According to HSE06, Hf2Fe2Ir2AlGa (P-4m2) (2 + 2 superlattice) has a volume of 14 Å³/atom.

At the rev-vdW-DF2 level, SnTeSe (P-3m1, #164) (periodic 2/2 multilayer) shows a volume of 28 Å³/atom.

At the PBEsol level, zinc-blende germanium carbide shows a volume of 12 Å³/atom.

At the HSE06 level, ZnSiAsP (I2$_{1}$2$_{1}$2$_{1}$, #24) (periodic 1/1 multilayer) shows a volume of 20 Å³/atom.

According to HSEsol+SOC, LuGe (lutetium monogermanide) (Cmcm, #63) has a volume of 21 Å³/atom.

At the r²SCAN level, CdHgC$_{2}$N$_{4}$ (P-3m1, #164) (periodic 3/3 multilayer) shows a volume of 14 Å³/atom.

At the PET-OMat-S (machine-learned potential) level, titanium cobalt silicide (TiCoSi) (Pnma, #62) shows a volume of 13 Å³/atom.

According to MACE-MPA-0 (machine-learned potential), Zr3Ta3Ir2 (R32) has a volume of 18 Å³/atom.

According to TPSS, intermetallic Fe$_{2}$NiAl (F-43m, #216) has a volume of 12 Å³/atom.

At the HSE06 level, intermetallic GdInAl$_{2}$ (P4/mmm, #123) shows a volume of 21 Å³/atom.

According to PET-OMat-S (machine-learned potential), lanthanum scandium zirconium phosphide (LaScZr$_{2}$P$_{4}$) (P2$_{1}$/m, #11) (periodic 2/2 multilayer) has a volume of 21 Å³/atom.

According to LDA, ruthenium arsenide (Ru$_{3}$As$_{2}$) (P-3m1, #164) has a volume of 15 Å³/atom.